Q: What does PBEsol on r2SCAN geometries give for Re-for-W substitution in amorphous W64B20N16 (unweighted average over sites) (remark: not checked against measurements; a learned potential made the glass; sites were chosen for an easy hop of the host's atom)?
A: The binding energy to a neighboring W vacancy (positive = attractive) is -0.29 eV, the migration barrier into a neighboring W vacancy is 0.62 eV and the relative activation energy for vacancy hopping vs W (barrier difference less binding) is 0.17 eV.